Computed values

At the r2SCAN+U level, Pd₂MnF₆ [No. 14] shows an enthalpy of formation of -1.93 eV atom⁻¹.
At the optB86b-vdW level, ErBr₃ [No. 148] (remark: 4f moments left out) shows a magnetic moment of 0.00 μB per atom.
At the PBE level, ZrNa₂F₆ [No. 136] shows an enthalpy of formation of -3.37 eV atom⁻¹.
According to HSE06, Cu₂SrS₂ [No. 164] has a volume of 18.9 Å³/atom.